DFT results

When CH3CHOH* on PF3-precovered Mo(110), 3.6 PF3 nm⁻² (1.12 nm² cell) is calculated with rev-vdW-DF2, the shortest C–Mo bond length between adsorbate and surface is 2.27 Å, the shortest H–Mo bond length between adsorbate and surface is 2.08 Å, the shortest O–Mo bond length between adsorbate and surface is 2.21 Å, the longest C–H bond in the adsorbed species is 1.16 Å, the intra-adsorbate C–C bond length is 1.50 Å and the internal C-O bond length of the adsorbate is 1.48 Å.